1. near-interface oxygen vacancy in a-ZrO2/a-Al2O3, mixed Al/Zr coordination (2 Al, 1 Zr), 0.5 Å inside a-Al2O3 from interface 2: HSE06 (remark: one site in one model; a nearby site is lower; a lower state of another sort isn't counted; a lower structure may be missing; this method missed its lab check) transition level above valence band of amorphous ZrO2 (+2/+1) 2.95 eV, transition level below conduction band of amorphous ZrO2 (+2/+1) 2.11 eV, transition level above valence band of amorphous Al2O3 (+2/+1) 2.57 eV, transition level below conduction band of amorphous Al2O3 (+2/+1) 2.87 eV